Computed values

formula & space group & case & method & remark & result \\
\hline
tetragonal Y3Ru2In & No. 123 & - & DFT (r2SCAN) & - & frequency of the lowest Γ-point optical mode (negative values denote imaginary frequencies) 65.91 cm⁻¹ \\
monoclinic Mg3Pd6Ag2Au & No. 12 & - & DFT (r2SCAN) & - & frequency of the lowest Γ-point optical mode (negative values denote imaginary frequencies) 50.86 cm⁻¹ \\
tetragonal ZrRuPdSi2 & No. 119 & - & hybrid DFT (HSE06) & - & frequency of the lowest Γ-point optical mode (negative values denote imaginary frequencies) 123.7 cm⁻¹ \\
rhombohedral B4PAsSb2 & No. 160 & +0.5% uniaxial strain parallel to [11-20] & DFT (r2SCAN) & - & frequency of the lowest Γ-point optical mode (negative values denote imaginary frequencies) 82.45 cm⁻¹ \\
monoclinic Cu2AgAu & No. 10 & - & EAM (force field) & - & frequency of the lowest Γ-point optical mode (negative values denote imaginary frequencies) 56.59 cm⁻¹ \\
rhombohedral CdZrN2 & No. 166 & - & DFT (PBEsol) & - & frequency of the lowest Γ-point optical mode (negative values denote imaginary frequencies) 72.65 cm⁻¹ \\
rhombohedral Cd4HgSe5 & No. 160 & - & DFT (r2SCAN) & - & frequency of the lowest Γ-point optical mode (negative values denote imaginary frequencies) 19.02 cm⁻¹ \\
Hf2S3Te & P3m1 & - & rVV10 & - & frequency of the lowest Γ-point optical mode (negative values denote imaginary frequencies) 21.40 cm⁻¹ \\
orthorhombic ScZrIr2 & No. 65 & - & MACE-MPA-0 (machine-learned potential) & doubtful: it relaxed to a cell whose proportions differ from the given one's by over 8% & frequency of the lowest Γ-point optical mode (negative values denote imaginary frequencies) 58.45 cm⁻¹ \\
KSrRhF6 & P312 & - & DFT (r2SCAN) & - & frequency of the lowest Γ-point optical mode (negative values denote imaginary frequencies) -59.27 cm⁻¹; ε∞ (isotropic average) 2.281; directionally averaged long-wavelength refractive index 1.510; refractive index difference ne − no -0.017 \\
triclinic SbBr3 (antimony tribromide) & No. 2 & under 1 GPa & rVV10 & - & frequency of the lowest Γ-point optical mode (negative values denote imaginary frequencies) 25.87 cm⁻¹ \\
YWO4 & Cmmm & - & DFT (PBEsol) & doubtful & frequency of the lowest Γ-point optical mode (negative values denote imaginary frequencies) 31.60 cm⁻¹ \\
TiRhCo2 & I4/mmm & at 4.5 GPa & DFT (r2SCAN) & - & frequency of the lowest Γ-point optical mode (negative values denote imaginary frequencies) 152.7 cm⁻¹ \\
tetragonal MnIrCu2 & No. 139 & - & DFT (r2SCAN) & - & frequency of the lowest Γ-point optical mode (negative values denote imaginary frequencies) 151.3 cm⁻¹ \\
trigonal TiNbNi2Zn2 & No. 164 & -1% uniaxial strain parallel to [1-100] & PET-OMat-S (machine-learned potential) & - & frequency of the lowest Γ-point optical mode (negative values denote imaginary frequencies) 89.99 cm⁻¹ \\
tetragonal Ta3Pt4 & No. 139 & - & hybrid DFT (HSE06) & - & frequency of the lowest Γ-point optical mode (negative values denote imaginary frequencies) 74.05 cm⁻¹ \\
hexagonal Ti2PtPdGa2 & No. 187 & - & hybrid DFT (HSE06) & - & frequency of the lowest Γ-point optical mode (negative values denote imaginary frequencies) 81.65 cm⁻¹ \\
orthorhombic CoTeI & No. 59 & +0.8% uniaxial strain parallel to [100] & DFT-LDA & - & frequency of the lowest Γ-point optical mode (negative values denote imaginary frequencies) 55.93 cm⁻¹ \\
orthorhombic MgCd2ZnO4 & No. 74 & - & MACE-MPA-0 (machine-learned potential) & - & frequency of the lowest Γ-point optical mode (negative values denote imaginary frequencies) 93.23 cm⁻¹ \\
monoclinic TiRhZn & No. 15 & - & DFT (r2SCAN) & - & frequency of the lowest Γ-point optical mode (negative values denote imaginary frequencies) 99.00 cm⁻¹ \\
T′-lanthanum cuprate & No. 139 & (110)-plane biaxial strain: +3% & DFT (PBEsol) & - & frequency of the lowest Γ-point optical mode (negative values denote imaginary frequencies) 101.0 cm⁻¹ \\
Heusler MnFe2Ga & - & - & PET-OMat-S (machine-learned potential) & not the ground state & frequency of the lowest Γ-point optical mode (negative values denote imaginary frequencies) 208.6 cm⁻¹ \\
monoclinic Cu3NCl2I & No. 6 & - & MACE-MPA-0 (machine-learned potential) & - & frequency of the lowest Γ-point optical mode (negative values denote imaginary frequencies) 42.66 cm⁻¹ \\
antiperovskite tetramanganese nitride & - & under 6 GPa & DFT (PBEsol) & - & frequency of the lowest Γ-point optical mode (negative values denote imaginary frequencies) 129.6 cm⁻¹ \\
hexagonal NbTaRuC & No. 187 & - & DFT (PBEsol) & - & frequency of the lowest Γ-point optical mode (negative values denote imaginary frequencies) 44.80 cm⁻¹; ρab (phonon-limited, 300 K) 33.06 uOhm cm; ρph(300 K) along c 81.69 uOhm cm; dimensionless electron–phonon coupling λel-ph 0.870; mean free path of electrons at 300 K 2.620 nm \\
KIn2 & Imma & - & DFT (PBEsol) & - & frequency of the lowest Γ-point optical mode (negative values denote imaginary frequencies) 54.51 cm⁻¹ \\
MgSc2Se4 & I-42m & - & DFT (PBEsol) & - & frequency of the lowest Γ-point optical mode (negative values denote imaginary frequencies) 59.28 cm⁻¹; ε∞ (isotropic average) 5.675; directionally averaged long-wavelength refractive index 2.382; refractive index difference ne − no -0.102 \\
cubic MgCd3S4 & No. 215 & (001)-plane biaxial strain: -0.8% & DFT (PBEsol) & - & frequency of the lowest Γ-point optical mode (negative values denote imaginary frequencies) 52.11 cm⁻¹ \\
trigonal SrPtTeO6 & No. 149 & (0001)-plane biaxial strain: -1.5% & DFT (PBEsol) & - & frequency of the lowest Γ-point optical mode (negative values denote imaginary frequencies) 123.4 cm⁻¹; ε∞ (isotropic average) 4.378; directionally averaged long-wavelength refractive index 2.092; refractive index difference ne − no -0.405 \\
hexagonal WSi2 (tungsten disilicide) & No. 181 & using the MnSi2 cell parameters & DFT (PBEsol) & - & frequency of the lowest Γ-point optical mode (negative values denote imaginary frequencies) 168.5 cm⁻¹ \\
4H-germanium & No. 194 & (11-20)-plane biaxial strain: +1.2% & Tersoff (force field) & - & frequency of the lowest Γ-point optical mode (negative values denote imaginary frequencies) 75.01 cm⁻¹ \\
Ba2HFCl2 & P-4m2 & on the lattice of Sr2HFCl2 & DFT (PBEsol) & - & frequency of the lowest Γ-point optical mode (negative values denote imaginary frequencies) 86.56 cm⁻¹; ε∞ (isotropic average) 3.812; directionally averaged long-wavelength refractive index 1.952; refractive index difference ne − no 0.005 \\